Computed values

A neutral missing silicon atom in InCr₆Si (Pm3̄) (supercell size: 32 atoms) was studied in r²SCAN, where its electronic DOS in a window of about ±0.4 eV centered on the Fermi energy equals 0.722 states/eV per atom.

Within r2SCAN+SOC, BaPt4Si4 (I4/m) is found to have an electronic DOS in a window of about ±0.4 eV centered on the Fermi energy of 0.261 states/eV per atom.

Al₂Ni₃Co₃Nb₄ (Pm) was studied in LDA, where its electronic DOS in a window of about ±0.4 eV centered on the Fermi energy equals 1.202 states/eV per atom.

Within r²SCAN, an aluminum atom occupying a magnesium lattice site in güggenite (Cu₂MgO₃) (substitution level 1/8) is found to have an electronic DOS in a window of about ±0.4 eV centered on the Fermi energy of 0.397 states/eV per atom.

Within r²SCAN, In₅Pt₁₁ (P2/m) is found to have an electronic DOS in a window of about ±0.4 eV centered on the Fermi energy of 0.416 states/eV per atom.

A tungsten atom occupying a molybdenum lattice site (site 3 of 3) in CrMo₇N₈ (P3m1) (substitution level 1/14) was studied in r2SCAN+rVV10, where its electronic DOS in a window of about ±0.4 eV centered on the Fermi energy equals 0.390 states/eV per atom.

A zinc atom occupying a copper lattice site (next to 8 Al and 4 Cu) in Al₄Cu₂Ag (I4mm) (substitution level 1/10) was studied in PBEsol, where its electronic DOS in a window of about ±0.4 eV centered on the Fermi energy equals 0.346 states/eV per atom.

A zirconium atom occupying an yttrium lattice site in YB₄ (P4/mbm) (substitution level 1/8) was studied in r2SCAN+rVV10, where its electronic DOS in a window of about ±0.4 eV centered on the Fermi energy equals 0.112 states/eV per atom.

Within optB88-vdW, PdLa₂As₂ (P6₃/mmc) is found to have an electronic DOS in a window of about ±0.4 eV centered on the Fermi energy of 0.252 states/eV per atom.

A zinc atom occupying an iron lattice site in Ga₂NiFe (P4/mmm) (substitution level 1/8) was studied in r²SCAN, where its electronic DOS in a window of about ±0.4 eV centered on the Fermi energy equals 0.474 states/eV per atom, its spin polarisation near the Fermi level equals -23.09 %, its total spin moment m_s of the cell equals 14.39 μ_B and its largest on-site spin moment equals 2.547 μ_B.

Within LDA, an indium atom occupying a platinum lattice site in MoPt2-type Pt₂W (doped with 25% indium) is found to have an electronic DOS in a window of about ±0.4 eV centered on the Fermi energy of 0.625 states/eV per atom.

A tantalum atom occupying an yttrium lattice site (next to 3 N) in Y₈CN₃ (R3̄m) (substitution level 1/32) was studied in PBEsol, where its electronic DOS in a window of about ±0.4 eV centered on the Fermi energy equals 0.802 states/eV per atom.

Within HSE06, a lithium atom occupying a gallium lattice site (site 1 of 2) in Ga₃Mg (I4/mmm) (doped with 3.7% lithium) is found to have an electronic DOS in a window of about ±0.4 eV centered on the Fermi energy of 0.331 states/eV per atom.

Cd substituting for Mg (site 4 of 7) in Mg14YSn (Amm2) (1 in 42) was studied in r²SCAN, where its electronic DOS in a window of about ±0.4 eV centered on the Fermi energy equals 0.435 states/eV per atom.

A neutral hydrogen interstitial defect in U₂SbN₂ (I4/mmm) (supercell size: 25 atoms) was studied in rVV10, where its electronic DOS in a window of about ±0.4 eV centered on the Fermi energy equals 1.309 states/eV per atom, its spin polarisation near the Fermi level equals 84.12 %, its total spin moment m_s of the cell equals 14 μ_B and its largest on-site spin moment equals 1.177 μ_B.

Within r²SCAN, Zn substituting for Pt (next to 4 Au and 8 Pt) in CrPt6Au (P4/mmm) (1 in 24) is found to have an electronic DOS in a window of about ±0.4 eV centered on the Fermi energy of 0.972 states/eV per atom, a spin polarisation near the Fermi level of 26.49 %, a total spin moment m_s of the cell of 10.52 μ_B and a largest on-site spin moment of 2.929 μ_B.

A silicon atom occupying a carbon lattice site (site 2 of 2) in MoTiC₂ (R3m) (doped with 3.85% silicon) was studied in vdW-DF-C09, where its electronic DOS in a window of about ±0.4 eV centered on the Fermi energy equals 0.122 states/eV per atom.

Within r²SCAN, a neutral missing zirconium atom (next to 12 Al, 3 Y and 1 Zr) in Al₈Zr₃Y (R3m) (supercell size: 36 atoms) is found to have an electronic DOS in a window of about ±0.4 eV centered on the Fermi energy of 0.313 states/eV per atom.

Neutral antisite cobalt on the ruthenium sublattice in CoRuMgSi (F4̄3m) (supercell size: 32 atoms) was studied in HSEsol, where its electronic DOS in a window of about ±0.4 eV centered on the Fermi energy equals 0.225 states/eV per atom.

Within PBEsol, Bi₆Sn₃CeLa₂ (C2/m) is found to have an electronic DOS in a window of about ±0.4 eV centered on the Fermi energy of 1.049 states/eV per atom, a ΔE_mix vs. P4/mmm LaSnBi₂ and P4/mmm CeSnBi₂ of 0.162 meV/atom, a G_H of 21.12 GPa, a modulus of elasticity (Hill average) of 56.75 GPa, an ω_max(Γ) of the simulation cell of 120.3 cm-1 and a Poisson's ratio (Voigt–Reuss–Hill average) of 0.344.

Within r²SCAN, Mg substituting for Sb in Cu3SbSe4 (I-42m) (1 in 4) is found to have an electronic DOS in a window of about ±0.4 eV centered on the Fermi energy of 0.464 states/eV per atom.

Within rVV10, a neutral Ni-on-In antisite (9-fold site) in La3NiIn5 (P31m) (27-atom cell) is found to have an electronic DOS in a window of about ±0.4 eV centered on the Fermi energy of 0.669 states/eV per atom.

Ca₂SrBa₉ (P4/mmm) was studied in r²SCAN, where its electronic DOS in a window of about ±0.4 eV centered on the Fermi energy equals 1.402 states/eV per atom.

A beryllium atom occupying an indium lattice site in rocksalt InSe (Fm3̄m) (substitution level 1/16) was studied in SCAN+rVV10, where its electronic DOS in a window of about ±0.4 eV centered on the Fermi energy equals 0.383 states/eV per atom.